DFT results

When the neutral Sn vacancy in Pd<sub>4</sub>NiCuSn<sub>2</sub> in Pmmm (32 atoms per supercell) is calculated with DFT-r2SCAN, the mean outward relaxation of the nearest neighbours around the defect is -0.037 Å and the largest displacement magnitude among host-lattice atoms is 0.171 Å.

We ran r2SCAN+SOC on the (100) surface plane of Zr<sub>3</sub>W<sub>3</sub>N<sub>4</sub> in C2 (thickness t = 7.8 Å) and found that its N(E) within ~0.2 eV of E<sub>F</sub> is 0.407 states/eV per atom.

We ran DFT-r2SCAN on Bi replacing Zr in HfZr<sub>2</sub>NbN<sub>4</sub> in P4/mmm (1 out of 8) and found that its substitutional energy is 8.14 eV.

When Pt<sub>2</sub>SeS<sub>3</sub> in P-3m1 is calculated with DFT (LDA) (remark: doubtful: it includes the strain energy of another functional's geometry), the E<sub>mix</sub> (ref. PtSe<sub>2</sub> and PtS<sub>2</sub>, both P-3m1) is 4.829 meV/atom.